First-principles data

Within r2SCAN, an O atom (of a hydroxyl; neighbours Zn at 2.01 Å (which has 4 O), In at 2.08 Å (5 O), Zn at 2.30 Å (5 O); H at 1.000 Å; 1.0 Å from the defect) at interstitial H (charge -1; as a hydroxyl; nearest metals Zn at 2.5 Å, Zn at 2.6 Å, In at 2.7 Å, In at 2.7 Å and In at 2.8 Å) in a-In-Zn-O (cation ratio In:Zn = 5:1) (remark: such values missed their lab check; a learned potential made the glass; it may ionize in a larger cell; metals trap two of the electrons, and in HSE06 such forms are almost never as stable as charge +1) is found to have a C_Q(¹⁷O) of -4.34 MHz and an electric field gradient asymmetry parameter of 0.74.

Within LAK on r2SCAN geometries, an O atom (bonded to 1 In and 2 Ga at 1.87 to 2.23 Å) in a-In-Ga-O (cation ratio In:Ga = 1:2) (defect-free, melt-quenched sample 7) (remark: such values missed their lab check; a learned potential made the glass) is found to have a C_Q(¹⁷O) of 5.13 MHz.

Within r2SCAN, an O atom (bonded to 1 In and 2 Ga; 2.63 Å from the defect) at an O vacancy (charge +2; the missing O was bonded to 2 In and 1 Ga; nearest metals Ga at 2.3 Å, In at 2.5 Å, In at 2.5 Å, Ga at 2.6 Å and In at 2.9 Å) in a-In-Ga-O (cation ratio In:Ga = 3:1) (remark: such values missed their lab check; a learned potential made the glass) is found to have a C_Q(¹⁷O) of 4.34 MHz and an electric field gradient asymmetry parameter of 0.72.

An O atom (bonded to 2 In, 1 Ga and 1 Zn; 3.19 Å from the defect) at interstitial H (charge -1; as H on metal; nearest metals In at 1.8 Å, In at 2.0 Å, Ga at 3.2 Å, Zn at 3.3 Å and Ga at 3.5 Å) in amorphous In-Ga-Zn oxide (In:Ga:Zn = 3:1:1) was studied in r2SCAN (remark: such values missed their lab check; a learned potential made the glass; usually not the lowest form at this charge), where its C_Q(¹⁷O) equals -2.51 MHz and its electric field gradient asymmetry parameter equals 0.72.

An O atom (bonded to 3 In and 1 Ga; 3.24 Å from the defect) at an O vacancy holding one H (charge +1; as H on metal; the missing O was bonded to 2 In and 2 Ga; nearest metals Ga at 1.8 Å, In at 2.2 Å, Ga at 2.3 Å, In at 2.4 Å and Ga at 3.4 Å) in a-In-Ga-O (cation ratio In:Ga = 2:1) was studied in r2SCAN (remark: such values missed their lab check; a learned potential made the glass; the structure isn't a minimum in HSE06), where its C_Q(¹⁷O) equals 3.22 MHz and its electric field gradient asymmetry parameter equals 0.74.

An O atom (bonded to 3 Ga; 3.61 Å from the defect) at an O vacancy with two H 3.4 and 5.8 Å away (charge +2; as one H on metal and a hydroxyl; the missing O was bonded to 2 Ga and 1 Zn; the metals nearest to the vacant site are Ga at 1.7 Å, Ga at 2.0 Å, Zn at 2.2 Å, Ga at 3.3 Å and Zn at 3.4 Å) in amorphous Ga-Zn oxide (Ga:Zn = 2:1) was studied in LAK on r2SCAN geometries (remark: such values missed their lab check; a learned potential made the glass; includes a lasting rearrangement of the glass), where its C_Q(¹⁷O) equals 4.31 MHz.

An O atom (bonded to 2 Ga; to 1 In and 2 Ga without the defect; 3.29 Å from the defect) at an O vacancy (charge +2; the missing O was bonded to 1 In and 2 Ga; nearest metals Ga at 2.2 Å, In at 2.2 Å, Ga at 2.8 Å, Zn at 3.0 Å and In at 3.1 Å) in amorphous In-Ga-Zn oxide (In:Ga:Zn = 2:3:1) was studied in LAK on r2SCAN geometries (remark: such values missed their lab check; a learned potential made the glass), where its C_Q(¹⁷O) equals 5.21 MHz.

An O atom (bonded to 2 In and 2 Ga; 3.88 Å from the defect) at an O vacancy with one H 2.5 Å away (charge -1; as H on metal; the missing O was bonded to 2 In, 1 Ga and 1 Zn; the metals nearest to the vacant site are In at 1.8 Å, In at 1.9 Å, Ga at 2.3 Å, Zn at 2.5 Å and Zn at 3.7 Å) in non-crystalline In–Ga–Zn oxide with [In]:[Ga]:[Zn] = 1:3:2 was studied in LAK on r2SCAN geometries (remark: such values missed their lab check; a learned potential made the glass; metals trap two of the electrons, and in HSE06 such forms are almost never as stable as charge +1; the sign means little, as η is near 1), where its C_Q(¹⁷O) equals -1.90 MHz.

Within r2SCAN, an O atom (bonded to 1 Ga and 2 Zn; 2.60 Å from the defect) at interstitial H (charge -1; as H on metal; nearest metals Zn at 1.6 Å, Zn at 2.0 Å, Zn at 3.2 Å, Ga at 3.2 Å and Zn at 3.5 Å) in a-Ga-Zn-O (cation ratio Ga:Zn = 1:1) (remark: such values missed their lab check; a learned potential made the glass; usually not the lowest form at this charge) is found to have a C_Q(¹⁷O) of 5.31 MHz and an electric field gradient asymmetry parameter of 0.61.

An O atom (bonded to 1 In and 3 Zn; 3.13 Å from the defect) at an O vacancy (charge 0; the missing O was bonded to 1 In and 3 Zn; nearest metals Zn at 1.9 Å, In at 2.2 Å, Zn at 2.3 Å, Zn at 2.3 Å and In at 3.3 Å) in amorphous In-Zn oxide (In:Zn = 2:1) was studied in HSE06 on r2SCAN geometries (remark: such values missed their lab check; a learned potential made the glass; includes a lasting rearrangement of the glass), where its C_Q(¹⁷O) equals 2.70 MHz.

Within HSE06 on r2SCAN geometries, an O atom (bonded to 1 In, 1 Ga and 1 Zn; 3.52 Å from the defect) at interstitial H (charge -1; as H on metal; nearest metals Zn at 1.7 Å, Ga at 1.9 Å, Ga at 2.8 Å, In at 2.8 Å and Zn at 2.9 Å) in non-crystalline In–Ga–Zn oxide with [In]:[Ga]:[Zn] = 1:3:6 (remark: such values missed their lab check; a learned potential made the glass; usually not the lowest form at this charge) is found to have a C_Q(¹⁷O) of 4.76 MHz.

Within LAK on r2SCAN geometries, an O atom (bonded to 3 In; to 3 In and 1 Ga without the defect; 2.55 Å from the defect) at interstitial H (charge +1; as a hydroxyl; nearest metals Ga at 2.4 Å, In at 2.6 Å, In at 2.8 Å, In at 2.9 Å and Zn at 3.2 Å) in amorphous In-Ga-Zn oxide (In:Ga:Zn = 10:1:1) (remark: such values missed their lab check; a learned potential made the glass; includes a lasting rearrangement of the glass) is found to have a C_Q(¹⁷O) of 4.37 MHz.

Within LAK on r2SCAN geometries, an O atom (bonded to 2 In, 1 Ga and 1 Zn; 2.79 Å from the defect) at an O vacancy (charge +2; the missing O was bonded to 1 In and 2 Zn; nearest metals Zn at 2.0 Å, In at 2.2 Å, Zn at 2.4 Å, Ga at 2.7 Å and Ga at 2.7 Å) in InGaZnO4 (amorphous) (remark: such values missed their lab check; a learned potential made the glass) is found to have a C_Q(¹⁷O) of -1.52 MHz.

An O atom (bonded to 1 In and 2 Ga; 2.79 Å from the defect) at an O vacancy holding one H (charge -1; as H on metal; the missing O was bonded to 2 In and 2 Ga; nearest metals Ga at 1.6 Å, Ga at 1.7 Å, In at 2.5 Å, In at 2.9 Å and In at 3.5 Å) in amorphous In-Ga-Zn oxide (In:Ga:Zn = 3:2:1) was studied in LAK on r2SCAN geometries (remark: such values missed their lab check; a learned potential made the glass; metals trap two of the electrons, and in HSE06 such forms are almost never as stable as charge +1; includes a lasting rearrangement of the glass), where its C_Q(¹⁷O) equals 4.13 MHz.

Within HSE06 on r2SCAN geometries, an O atom (bonded to 3 Ga; 3.44 Å from the defect) at an O vacancy (charge +2; the missing O was bonded to 2 In and 2 Ga; nearest metals Ga at 1.7 Å, Ga at 2.2 Å, In at 2.5 Å, In at 2.9 Å and Ga at 3.1 Å) in a-In-Ga-O (cation ratio In:Ga = 1:5) (remark: such values missed their lab check; a learned potential made the glass; includes a lasting rearrangement of the glass) is found to have a C_Q(¹⁷O) of 6.16 MHz.

Within HSE06 on r2SCAN geometries, an O atom (bonded to 1 Ga and 2 Zn; 3.09 Å from the defect) at an O vacancy holding one H (charge -1; as H on metal; the missing O was bonded to 2 Ga and 1 Zn; nearest metals Ga at 1.4 Å, Ga at 1.8 Å, Zn at 2.8 Å, Ga at 3.2 Å and Ga at 3.3 Å) in a-Ga-Zn-O (cation ratio Ga:Zn = 5:1) (remark: such values missed their lab check; a learned potential made the glass; metals trap two of the electrons) is found to have a C_Q(¹⁷O) of 5.41 MHz.

An O atom (bonded to 4 In at 2.07 to 2.34 Å) in non-crystalline In–Ga–Zn oxide with [In]:[Ga]:[Zn] = 5:1:3 (defect-free, melt-quenched sample 5) was studied in r2SCAN with semicore states (remark: such values missed their lab check; a learned potential made the glass), where its C_Q(¹⁷O) equals 3.70 MHz.

An O atom (bonded to 4 In; 3.77 Å from the defect) at interstitial H (charge -1; as a hydroxyl; nearest metals Zn at 2.4 Å, In at 2.6 Å, In at 2.7 Å, In at 3.0 Å and In at 3.3 Å) in non-crystalline In–Ga–Zn oxide with [In]:[Ga]:[Zn] = 4:1:1 was studied in HSE06 on r2SCAN geometries (remark: such values missed their lab check; a learned potential made the glass; metals trap two of the electrons, and in HSE06 such forms are almost never as stable as charge +1; includes a lasting rearrangement of the glass), where its C_Q(¹⁷O) equals -1.03 MHz.

Within LAK on r2SCAN geometries, an O atom (bonded to 1 In, 1 Ga and 1 Zn; 3.39 Å from the defect) at an O vacancy holding one H (charge +1; as H on metal; the missing O was bonded to 3 Ga; nearest metals Ga at 1.8 Å, Ga at 2.0 Å, Ga at 2.5 Å, Ga at 3.4 Å and In at 3.6 Å) in non-crystalline In–Ga–Zn oxide with [In]:[Ga]:[Zn] = 1:4:1 (remark: such values missed their lab check; a learned potential made the glass) is found to have a C_Q(¹⁷O) of 5.04 MHz.

An O atom (bonded to 3 In and 1 Zn; 2.87 Å from the defect) at interstitial H (charge +1; as a hydroxyl; nearest metals Zn at 2.4 Å, In at 2.6 Å, In at 2.7 Å, Zn at 2.9 Å and Zn at 3.0 Å) in non-crystalline In–Ga–Zn oxide with [In]:[Ga]:[Zn] = 1:1:2 was studied in LAK on r2SCAN geometries (remark: such values missed their lab check; a learned potential made the glass), where its C_Q(¹⁷O) equals -2.06 MHz.

Within r2SCAN, an O atom (bonded to 1 In and 3 Zn; 2.95 Å from the defect) at an O vacancy (charge +2; the missing O was bonded to 2 In and 1 Zn; nearest metals In at 2.4 Å, In at 2.4 Å, Zn at 2.7 Å, Zn at 3.0 Å and Zn at 3.4 Å) in amorphous In-Zn oxide (In:Zn = 1:3) (remark: such values missed their lab check; a learned potential made the glass) is found to have a C_Q(¹⁷O) of -3.59 MHz and an electric field gradient asymmetry parameter of 0.52.

Within r2SCAN with semicore states, an O atom (bonded to 1 In and 2 Ga at 1.85 to 2.14 Å) in amorphous In-Ga oxide (In:Ga = 1:1) (defect-free, quenched sample 5) (remark: such values missed their lab check; a learned potential made the glass) is found to have a C_Q(¹⁷O) of -5.62 MHz.

An O atom (bonded to 4 In; 3.11 Å from the defect) at interstitial H (charge -1; as H on metal; nearest metals In at 1.9 Å, In at 2.0 Å, In at 2.8 Å, In at 3.0 Å and In at 3.3 Å) in amorphous In2O3 was studied in r2SCAN (remark: such values missed their lab check; a learned potential made the glass; usually not the lowest form at this charge), where its C_Q(¹⁷O) equals -2.18 MHz and its electric field gradient asymmetry parameter equals 0.85.

An O atom (bonded to 1 In, 1 Ga and 1 Zn; 2.78 Å from the defect) at an O vacancy holding one H (charge -1; as H on metal; the missing O was bonded to 1 In, 1 Ga and 2 Zn; nearest metals Ga at 1.5 Å, Zn at 1.9 Å, In at 2.0 Å, Zn at 2.7 Å and Zn at 2.8 Å) in non-crystalline In–Ga–Zn oxide with [In]:[Ga]:[Zn] = 5:1:6 was studied in HSE06 on r2SCAN geometries (remark: such values missed their lab check; a learned potential made the glass; it may ionize in a larger cell; metals trap two of the electrons, and in HSE06 such forms are almost never as stable as charge +1), where its C_Q(¹⁷O) equals 4.08 MHz.

An O atom (bonded to 2 Ga and 1 Zn at 1.83 to 2.03 Å) in amorphous In-Ga-Zn oxide (In:Ga:Zn = 1:2:1) (defect-free, quenched sample 6) was studied in r2SCAN with semicore states (remark: such values missed their lab check; a learned potential made the glass), where its C_Q(¹⁷O) equals 4.59 MHz.

Within r2SCAN, an O atom (bonded to 2 In and 2 Ga; to 1 In and 2 Ga without the defect; 3.84 Å from the defect) at an O vacancy (charge 0; the missing O was bonded to 2 In and 1 Zn; nearest metals In at 1.8 Å, Zn at 2.0 Å, In at 2.1 Å, In at 3.5 Å and Ga at 3.5 Å) in non-crystalline In–Ga–Zn oxide with [In]:[Ga]:[Zn] = 4:2:3 (remark: such values missed their lab check; a learned potential made the glass) is found to have a C_Q(¹⁷O) of 3.12 MHz and an electric field gradient asymmetry parameter of 0.84.

An O atom (bonded to 4 In; 4.00 Å from the defect) at an O vacancy with one H 2.4 Å away (charge -1; as H on metal; the missing O was bonded to 2 In and 2 Zn; the metals nearest to the vacant site are In at 1.8 Å, Zn at 2.2 Å, In at 2.4 Å, Zn at 2.4 Å and Zn at 3.5 Å) in a-In-Zn-O (cation ratio In:Zn = 1:2) was studied in HSE06 on r2SCAN geometries (remark: such values missed their lab check; a learned potential made the glass; it may ionize in a larger cell; metals trap two of the electrons, and in HSE06 such forms are almost never as stable as charge +1), where its C_Q(¹⁷O) equals 2.53 MHz.

Within r2SCAN with semicore states, an O atom (bonded to 3 Ga at 1.85 to 1.90 Å) in Ga2O3 (amorphous) (defect-free, melt-quenched sample 8) (remark: such values missed their lab check; a learned potential made the glass) is found to have a C_Q(¹⁷O) of 6.04 MHz.

An O atom (bonded to 1 Ga and 3 Zn; 3.21 Å from the defect) at an O vacancy holding two H (charge 0; as two H on metals; the missing O was bonded to 1 Ga and 3 Zn; nearest metals Ga at 1.6 Å, Zn at 2.1 Å, Zn at 2.2 Å, Zn at 3.0 Å and Zn at 3.5 Å) in a-Ga-Zn-O (cation ratio Ga:Zn = 1:5) was studied in HSE06 on r2SCAN geometries (remark: such values missed their lab check; a learned potential made the glass; includes a lasting rearrangement of the glass), where its C_Q(¹⁷O) equals 2.97 MHz.

An O atom (bonded to 2 In and 1 Zn; 2.94 Å from the defect) at an O vacancy (charge +2; the missing O was bonded to 2 In and 1 Zn; nearest metals In at 2.2 Å, In at 2.3 Å, Zn at 2.5 Å, Zn at 2.9 Å and Ga at 3.5 Å) in non-crystalline In–Ga–Zn oxide with [In]:[Ga]:[Zn] = 2:1:2 was studied in r2SCAN (remark: such values missed their lab check; a learned potential made the glass), where its C_Q(¹⁷O) equals 5.61 MHz and its electric field gradient asymmetry parameter equals 0.49.

An O atom (bonded to 3 In at 2.10 to 2.16 Å) in a-In-Zn-O (cation ratio In:Zn = 1:1) (defect-free, melt-quenched sample 6) was studied in r2SCAN with semicore states (remark: such values missed their lab check; a learned potential made the glass), where its C_Q(¹⁷O) equals 2.30 MHz.